A15 Mo3Ge (space group Pm-3n, cubic), tantalum incorporated on the germanium sublattice (TaGe), 1 in every 8 substituted | DFT-r2SCAN | length of lattice vector a 4.956 Å | mean dopant-site bond length (CN = 12) 2.807 Å | change in average atomic volume 1.340 %
monoclinic PtPdNi2 (space group Cm, monoclinic) | DFT-r2SCAN | length of lattice vector a 4.659 Å | cell parameter along the b axis 2.690 Å | c lattice constant 8.588 Å
LiAlSi2O6 (space group C222) | DFT-HSE06 | length of lattice vector a 5.239 Å | cell parameter along the b axis 9.077 Å | c lattice constant 5.474 Å
CdZn3SeTe3 (space group R3m) | DFT-r2SCAN | length of lattice vector a 4.328 Å | c lattice constant 42.35 Å
rhombohedral Ti2PtNiSi2 (space group R3m, rhombohedral), tantalum incorporated on the titanium sublattice (TaTi) (10-fold site), 1 in every 8 substituted | DFT-r2SCAN | length of lattice vector a 4.041 Å | c lattice constant 19.90 Å | mean dopant-site bond length (CN = 10) 2.692 Å | change in average atomic volume 0.555 %
trigonal NbW3Se5Te3 (space group P3m1, trigonal) | r2SCAN+rVV10 | length of lattice vector a 3.394 Å | c lattice constant 27.37 Å
Fe5CoPt4 (space group Pmmm) | DFT-r2SCAN | length of lattice vector a 2.748 Å | cell parameter along the b axis 3.590 Å | c lattice constant 13.68 Å | D_calc 13.76 g cm⁻³ | average nearest-neighbor distance 2.602 Å | mean Pt–neighbor distance (12 nearest neighbors) 2.691 Å
tetragonal CaMgAg5 (space group I-4m2, tetragonal), gold incorporated on the magnesium sublattice (AuMg), 1 in every 4 substituted | DFT-r2SCAN | length of lattice vector a 7.139 Å | c lattice constant 5.419 Å | mean dopant-site bond length (CN = 10) 2.888 Å | change in average atomic volume -0.276 %
SnGeSi2O8 (space group P2/m) | DFT-r2SCAN | length of lattice vector a 4.375 Å | cell parameter along the b axis 2.856 Å | c lattice constant 8.809 Å
tetragonal TiWNiCu (space group P4mm, tetragonal) | DFT-PBEsol | length of lattice vector a 2.645 Å | c lattice constant 7.552 Å
orthorhombic MgHf2O5 (space group Cmc21, orthorhombic) | DFT-HSE06 | length of lattice vector a 3.913 Å | cell parameter along the b axis 10.35 Å | c lattice constant 10.48 Å
MgGeP2 (space group I-42d), Mn substituting for Ge, 1 in 8 | DFT-r2SCAN | length of lattice vector a 5.771 Å | c lattice constant 10.57 Å | mean dopant-site bond length (CN = 4) 2.300 Å | change in average atomic volume -0.279 %
monoclinic HfTi4NbN6 (space group Pm, monoclinic), tin incorporated on the titanium sublattice (SnTi) (site 4 of 4), 1 in every 8 substituted | DFT-r2SCAN | length of lattice vector a 5.356 Å | cell parameter along the b axis 3.106 Å | c lattice constant 7.487 Å | mean dopant-site bond length (CN = 6) 2.176 Å | change in average atomic volume 2.908 %
Ti6O (space group C2/m), B substituting for O, 1 in 4 | DFT-r2SCAN | length of lattice vector a 5.121 Å | cell parameter along the b axis 8.881 Å | c lattice constant 4.787 Å | mean dopant-site bond length (CN = 6) 2.166 Å | change in average atomic volume 1.700 %
TiCu2Ga (space group Fm-3m), Pt substituting for Cu, 1 in 16 | DFT-r2SCAN | length of lattice vector a 5.984 Å | mean dopant-site bond length (CN = 8) 2.648 Å | change in average atomic volume 1.056 %
monoclinic CuCo2Sn2 (space group P2/c, monoclinic) | DFT-r2SCAN | length of lattice vector a 4.078 Å | cell parameter along the b axis 7.153 Å | c lattice constant 5.196 Å
monoclinic HfSn3S5Se3 (space group Pm, monoclinic) | r2SCAN+D3(BJ) | length of lattice vector a 8.822 Å | cell parameter along the b axis 3.711 Å | c lattice constant 8.920 Å
hexagonal Ti4ZnInO2 (space group P-6m2, hexagonal), tin incorporated on the titanium sublattice (SnTi) (site 1 of 2), 1 in every 16 substituted | DFT-r2SCAN | length of lattice vector a 3.050 Å | c lattice constant 13.90 Å | mean dopant-site bond length (CN = 3) 2.790 Å | change in average atomic volume 3.157 %
monoclinic Ta5In (space group C2/m, monoclinic), zirconium incorporated on the tantalum sublattice (ZrTa) (site 1 of 3), 1 in every 20 substituted | DFT-r2SCAN | length of lattice vector a 4.744 Å | cell parameter along the b axis 13.83 Å | c lattice constant 3.415 Å | mean dopant-site bond length (CN = 8) 2.917 Å | change in average atomic volume 1.128 %
monoclinic InAl5N4P2 (space group Cm, monoclinic), germanium incorporated on the aluminum sublattice (GeAl) (site 3 of 5), 1 in every 15 substituted | DFT-PBEsol | length of lattice vector a 12.77 Å | cell parameter along the b axis 3.306 Å | c lattice constant 8.405 Å | mean dopant-site bond length (CN = 4) 2.388 Å | change in average atomic volume 1.380 %
monoclinic YTl2BiS4 (space group P2/m, monoclinic), tin incorporated on the bismuth sublattice (SnBi), 1 in every 4 substituted | DFT-r2SCAN | length of lattice vector a 7.049 Å | cell parameter along the b axis 4.042 Å | c lattice constant 7.807 Å | mean dopant-site bond length (CN = 6) 2.737 Å | change in average atomic volume -0.995 %
orthorhombic KSrNb2O6F (space group Immm, orthorhombic), tantalum incorporated on the niobium sublattice (TaNb), 1 in every 8 substituted | DFT-r2SCAN | length of lattice vector a 3.860 Å | cell parameter along the b axis 7.682 Å | c lattice constant 22.43 Å | mean dopant-site bond length (CN = 5) 1.945 Å | change in average atomic volume 0.021 %
CaCo3B2 (space group P6/mmm) | DFT-r2SCAN | length of lattice vector a 5.167 Å | c lattice constant 2.739 Å
Fe3ZnAl4 (space group P4/mmm) | DFT-r2SCAN | length of lattice vector a 4.042 Å | c lattice constant 6.274 Å
hexagonal V4NiGaC2 (space group P-6m2, hexagonal), tin incorporated on the gallium sublattice (Sn_Ga), 1 in every 4 substituted | DFT-r2SCAN | length of lattice vector a 2.899 Å | c lattice constant 12.60 Å | mean dopant-site bond length (CN = 12) 2.823 Å | change in average atomic volume 1.583 %
monoclinic Pb2SSe (space group Pm, monoclinic) | DFT-PBEsol | length of lattice vector a 6.020 Å | cell parameter along the b axis 6.019 Å | c lattice constant 9.473 Å
tetragonal Ga2S2Te (space group I41md, tetragonal) | DFT-HSE06 | length of lattice vector a 7.142 Å | c lattice constant 10.25 Å | D_calc 4.206 g cm⁻³ | average nearest-neighbor distance 2.349 Å | mean Te–neighbor distance (2 nearest neighbors) 2.559 Å
triclinic Cs2PSe5 (space group P-1, triclinic), silicon incorporated on the phosphorus sublattice (SiP), 1 in every 4 substituted | DFT-r2SCAN | length of lattice vector a 7.470 Å | cell parameter along the b axis 7.613 Å | c lattice constant 10.34 Å | mean dopant-site bond length (CN = 4) 2.276 Å | change in average atomic volume -0.397 %
triclinic Pt4SSe4Te3 (space group P1, triclinic), bismuth incorporated on the platinum sublattice (BiPt) (next to 1 S, 1 Se and 4 Te), 1 in every 8 substituted | rVV10 | length of lattice vector a 3.908 Å | cell parameter along the b axis 6.809 Å | c lattice constant 11.70 Å | mean dopant-site bond length (CN = 6) 2.946 Å | change in average atomic volume 4.749 %
tetragonal AgInS2, silicon incorporated on the indium sublattice (SiIn), 1 in every 8 substituted | DFT-r2SCAN | length of lattice vector a 5.886 Å | c lattice constant 11.23 Å | mean dopant-site bond length (CN = 4) 2.159 Å | change in average atomic volume -1.268 %
tetragonal MgAg2SnSe4 (space group I-42m, tetragonal) | DFT-r2SCAN | length of lattice vector a 5.943 Å | c lattice constant 12.42 Å
trirutile-type NiTa2O6, arsenic incorporated on the nickel sublattice (AsNi), 1 in every 4 substituted | DFT-r2SCAN | length of lattice vector a 4.761 Å | c lattice constant 9.173 Å | mean dopant-site bond length (CN = 6) 2.155 Å | change in average atomic volume 2.405 %